DFT results

MS0 predicts that monoclinic VYOSe2 (C2/m, no. 12) (at 10 GPa) has a DOS within ~0.2 eV of EF of 0.046 states/eV per atom, a DOS spin polarization near EF of 72.33 % and a highest spin moment of any atom of 1.872 μB.
LAK gives infinite-layer CuSrO2 (P4/mmm, no. 123) (+3.6% uniaxial strain along [110], other dimensions held) a DOS within ~0.2 eV of EF of 0.192 states/eV per atom, an average vF of 6.452 10⁵ m/s, a strain energy Es of 14.38 meV per atom and a uniaxial stress σ (positive in tension) of 9.845 GPa.